First-principles data

RhIrCr2 (No. 123) was studied in LDA, where its N(E) within ~0.4 eV of EF equals 1.067 states/eV per atom. Cu2PrB2 (No. 69) was studied in r²SCAN, where its N(E) within ~0.4 eV of EF equals 0.675 states/eV per atom, its spin polarisation near the Fermi level equals 53.30 % and its maximum local spin moment equals 1.870 μ_B. RuPdCaSi2 (No. 22) was studied in PBEsol, where its N(E) within ~0.4 eV of EF equals 0.401 states/eV per atom and its maximum zone-centre phonon frequency ω_max of the modelled cell equals 416.1 cm-1. SnCd2Se2Te (No. 12) was studied in r²SCAN, where its N(E) within ~0.4 eV of EF equals 0.146 states/eV per atom and its maximum zone-centre phonon frequency ω_max of the modelled cell equals 153.0 cm-1.